crystal, space group, case, theory, remark, net spin moment [μ_B/atom]
Pb2RuKO6, #14, "(010) surface plane, t_film = 6.3 Å", DFT-r2SCAN, -, 0.10
CuUSb2, #129, "(100) surface plane, t_film = 4.3 Å", optB86b-vdW+SOC, -, 0.32
VTiO4, #119, -, DFT-PBEsol, -, 0.16
ZrVSb, -, "(100) film, about 8 Å thick (on the ordered crystal's own axes), with P for the outermost Sb", DFT-PBEsol, doubtful, 0.14
D019 Fe3Ga, P63/mmc, "(10-10) surface, 4.4 Å film", GAM, -, 1.91
InNi2Np2, #127, "(100) surface plane, t_film = 3.5 Å", DFT-r2SCAN, not the ground state, 1.72
CuCoRu, #164, "(10-10) surface plane, t_film = 4.5 Å", DFT-HSE06, "doubtful: the run may have ended in a false, metastable or unconverged electronic or spin state", 1.27
Gd2S3, #62, -, DFT-HSE06, -, 2.80